GGA-PBEsol gives Y replacing Ca (8-fold site) in tetragonal Ca2Ir2GaSi (P4mm, no. 99) (1/8 substitution) a substitution energy of -0.39 eV.

GGA-PBEsol gives tetragonal FrLiZnPo2 (I-4m2, no. 119) a Debye temperature derived from elastic moduli of 138.3 K.

r²SCAN predicts that N replacing O in rhombohedral V2O3 (1/24 substitution) has a substitution energy of 2.83 eV.

SevenNet-l3i5+D3(BJ) (machine-learned potential) predicts that the neutral O self-interstitial in trigonal CaH2O2 (P-3m1, no. 164) (pure-element reservoirs, 45-atom supercell) has a formation enthalpy of 1.03 eV.

r²SCAN+SOC predicts that the (110) cubic ScZrPtPd surface (F-43m, no. 216) (film thickness 4.6 Å) has a calculated band gap of 0.00 eV.

GGA-PBEsol gives V5Mo4Rh (P4/mmm) an elastic tensor component C33 of 415.6 GPa, an elastic tensor component C44 of 59.07 GPa, a polycrystalline Poisson's ratio ν (Hill average) of 0.354, a speed of sound (longitudinal, polycrystalline) of 6.277 km s⁻¹, a speed of sound (shear waves, polycrystal) of 2.986 km s⁻¹ and a Debye temperature derived from elastic moduli of 416.1 K.

HSE gives a (001) film of Ca2CdO3 (~10 Å thick ({110} of the parent cubic lattice), outermost Ca replaced by Mg) a calculated band gap of 2.33 eV.

r²SCAN+SOC gives the (110) cubic RuCuAl2 surface (Fm-3m, no. 225) (film thickness 10.5 Å) a D(E) averaged from about 0.2 eV below to about 0.2 eV above E_F of 0.400 states/eV per atom.

GGA-PBEsol gives Ti2Rh2AsP (P-4m2) a Debye temperature derived from elastic moduli of 394.4 K.

HSE predicts that Cr replacing Pt in L12 PtCu3 (1/8 substitution) has a D(E) averaged from about 0.4 eV below to about 0.4 eV above E_F of 0.241 states/eV per atom, a spin polarization near the Fermi level of -2.73 %, a total spin moment m_s of the cell of 4.8 μB and a largest single-site spin moment (m_max) of 3.970 μB.

PET-OMat-S (machine-learned potential) gives tetragonal CaLa2As2 (P4/mbm, no. 127) a V/N of 28.0 Å³/atom.

HISS gives the (100) surface of RbAgO2 (Cmcm) (11.6 Å film) an EA of 2.56 eV.

rev-vdW-DF2 gives Sc replacing Sb (site 1 of 3) in trigonal SbTe (P-3m1, no. 164) (1/18 substitution) a substitution energy of -2.57 eV.

GGA-PBEsol gives monoclinic Rb3Tl3Cl2Br4 (Cm, no. 8) an average electron effective mass of 0.75 m_0.

r²SCAN gives a neutral Fe-on-Co antisite defect in tetragonal BaFeCoP2 (I-4m2, no. 119) (simulation box of 25 atoms) a mean outward displacement of first-shell atoms from the defect site of -0.019 Å and a largest atomic shift in the host crystal of 0.020 Å.

GGA-PBEsol predicts that a neutral O interstitial in NaCaLuH6 (P-6) (54-atom cell, from the pure elements) has a formation enthalpy of -3.60 eV.

optB86b-vdW predicts that hexagonal Ag3Te (P63/mmc, no. 194) has a D(E) averaged from about 0.2 eV below to about 0.2 eV above E_F of 0.200 states/eV per atom.

DFT-LDA predicts that Ru replacing Hf in tetragonal HfNi2Si2 (I4/mmm, no. 139) (1/5 substitution) (remark: doubtful: it includes the strain energy of another functional's geometry) has a substitution energy of 3.04 eV.

HSE predicts that In replacing Cd in ilmenite-type CdSnO3 (1/8 substitution) has a calculated widest DOS gap near the Fermi level E_F of 2.433 eV and a calculated E_LUMO − E_HOMO of 0.000 eV. In the lab, undoped CdSnO3 (ilmenite, R-3) shows a band gap of 3.07 eV.

GGA-PBEsol predicts that the (100) tetragonal Pt8Ag surface (I4/mmm, no. 139) (film thickness 15.1 Å) has a calculated band gap of 0.00 eV.

SCAN+rVV10 gives a neutral Te-on-Se antisite defect in monoclinic Pb7S2Se2Te3 (C2/m, no. 12) (simulation box of 42 atoms) a calculated widest DOS gap near the Fermi level E_F of 0.621 eV and a calculated E_LUMO − E_HOMO of 0.621 eV.

PET-OMAD-S (machine-learned potential) gives cubic Mg3CdTa4Cu16 (P-43m, no. 215) a speed of sound (shear waves, polycrystal) of 2.420 km s⁻¹ and a Debye temperature derived from elastic moduli of 339.9 K.

r²SCAN gives a neutral Cu-on-Zn antisite defect (10-fold site) in monoclinic Cu4Zn8Sn (C2/m, no. 12) (simulation box of 26 atoms) a D(E) averaged from about 0.4 eV below to about 0.4 eV above E_F of 0.284 states/eV per atom.

DFT-LDA predicts that antiperovskite La3InO (Pm-3m) has a D(E) averaged from about 0.4 eV below to about 0.4 eV above E_F of 0.735 states/eV per atom.

HSE gives IrNiCu2Al4 (Cmm2) a D(E) averaged from about 0.4 eV below to about 0.4 eV above E_F of 0.228 states/eV per atom.

r²SCAN+D3(BJ) predicts that Cd replacing Mg in rhombohedral MgTe (R-3m, no. 166) (1/14 substitution) has a lattice parameter a of 4.622 Å, a unit-cell edge length c of 21.31 Å, an average distance from the dopant site to its 4 nearest neighbors of 2.857 Å and a ΔV_atom/V_atom of -0.065 %.

r²SCAN+D3(BJ) predicts that a neutral S-on-Se antisite defect in trigonal NbSnS2Se2 (P-3m1, no. 164) (simulation box of 24 atoms) has a mean outward displacement of first-shell atoms from the defect site of -0.042 Å and a largest atomic shift in the host crystal of 0.043 Å.

HSE06+D3(BJ) gives P replacing Se in CdI2-type SnSe2 (1/18 substitution) (remark: doubtful: it includes the strain energy of another functional's geometry) a substitution energy of 2.20 eV.

r²SCAN gives a neutral Ga vacancy (site 3 of 4) in Ga4Al4P7As (R3m) (48-atom cell) (remark: doubtful) a total spin moment m_s of the cell of 1 μB.

PBEsol+DMFT gives Ti2VS3 (P6322) a maximum long-time d-shell magnetic moment in the paramagnetic phase of 0.506 μB, a maximum equal-time d-shell moment of 1.986 μB and a mass enhancement m*/m of 1.381.

MS-B86bl predicts that the (110) tetragonal Ta8Sn surface (I4/mmm, no. 139) (film thickness 20.8 Å) has a D(E) averaged from about 0.2 eV below to about 0.2 eV above E_F of 1.062 states/eV per atom.

HSE predicts that a sheet of monoclinic Ge4SSe2Te (Pm, no. 6) (3 layers thick) (remark: doubtful) has a VBM depth below vacuum of 4.72 eV.